ordered Ga₀.₅Al₀.₅P₀.₇₅As₀.₂₅ (Amm2, no. 38) by PBEsol (remark: doubtful: the result may have an error that comes from the set-up or the analysis) -> conduction-band effective mass 0.39 m_e
ordered AlAs₀.₂₅Sb₀.₇₅ (I4̄2m, no. 121), (001)-plane biaxial strain: -2.4% by PBE+D3(BJ) -> conduction-band effective mass 0.33 m_e
GeSi3C4 (P3m1), +1.5% uniaxial strain along [0001], other dimensions held by GLLB-SC -> conduction-band effective mass 0.37 m_e
Mg2ZnO3 (I4/mmm), +0.8% biaxial strain in the (001) plane by GLLB-SC -> conduction-band effective mass 0.35 m_e
NaSb (P2₁/c, no. 14), (100)-plane biaxial strain: -1.6% by r2SCAN+rVV10 -> conduction-band effective mass 0.28 m_e
YScN₂ (Fd3̄m, no. 227) by SCAN -> conduction-band effective mass 0.20 m_e
InGe2SbS5, sheet by r2SCAN -> conduction-band effective mass 0.29 m_e
KCuAgI₃ (Pmm2, no. 25) by PBE -> conduction-band effective mass 0.22 m_e
ordered CsSn₀.₅Ge₀.₅Br₃ (P4/m, no. 83), (100)-plane biaxial strain: +1.6% by PBEsol (remark: doubtful: the gap is so narrow that the bands may be inverted) -> conduction-band effective mass 0.08 m_e
SrPbZr2O6 (Pmm2), +1.6% biaxial strain in the (010) plane, other dimensions held by PBE (remark: doubtful) -> conduction-band effective mass 1.29 m_e
RbAlO2 (Fd-3m), +3% biaxial strain in the (110) plane by r2SCAN -> conduction-band effective mass 0.40 m_e
TiGaCl₆ (R3, no. 146) by LDA (remark: doubtful: the gap is so narrow that the bands may be inverted) -> conduction-band effective mass 1.21 m_e
AlB3N4 (Imm2), at 1.5 GPa by LDA (remark: doubtful: the k-points may have missed a band edge, or a crossing of bands) -> conduction-band effective mass 1.35 m_e
Ta₂O₅ (Pmm2, no. 25), +1% uniaxial deformation along [001] by mBJ -> conduction-band effective mass 0.71 m_e
BaPbSn2O6 (I4mm), on the lattice of BaPbTi2O6 by LDA+U -> conduction-band effective mass 0.25 m_e
NaAgNb₂O₆ (R3, no. 146) by mBJ (remark: doubtful) -> conduction-band effective mass 1.09 m_e